Calculated properties

monolayer puckered SnSe (free-standing) containing In_Sn
functional: rev-vdW-DF2
remark: a lower bound, as the guest's own compounds aren't counted; not checked against measurements
defect formation energy in the neutral charge state, Sn-rich limit, elemental solid In reference: 0.39 eV
defect formation energy in the neutral charge state, Se-rich limit, elemental solid In reference: -0.29 eV

an interstitial O2 molecule in amorphous InGaZnO4 (cooled at 3 K/ps), at a site beside a void where it rests at charge 0 as a triplet O2 molecule, with O bonded to no metal, and O bonded to no metal
functional: HSE06 (relaxed in HSE06)
remark: a learned potential made the glass; not checked against measurements, and a related check on crystals missed; one site in one model
(0/−2) transition level below the conduction band: 0.58 eV
(0/−1) acceptor level below the conduction band: 0.74 eV
(−1/−2) double acceptor level below the conduction band: 0.41 eV